Calculated properties

Calculations on the initial uptake of RuO4 after the inhibitor butylamine (100 Pa; a layer with a one-molecule gap in each cell wherever it stays) on clean TiN(100) vs. amorphous Si$_3$N$_4$ (4.3 NH$_2$/nm², 4.3 NH/nm²) (precursor pressure of 10 Pa) with transition-state theory on optB88-vdW//r²SCAN+rVV10 (no better than guessing on published processes) (remark: r2SCAN+rVV10 missed its lab check on sticking probabilities; first steps on ideal surfaces, not a film's selectivity; one patch of a glass that a learned potential made; the limits are for a further step that takes 1 s or no time; the slab has a lower form; this approach missed its lab check on selectivity; uptake on Si3N4 is rough; uptake on TiN(100) is rough) yield a lower limit of the base-10 logarithm of the rate of uptake on TiN(100) relative to that on Si$_3$N$_4$ at 350 °C of 6.7 and an upper-bound log10 uptake-rate ratio TiN(100)/Si$_3$N$_4$ at 350 °C of 8.4.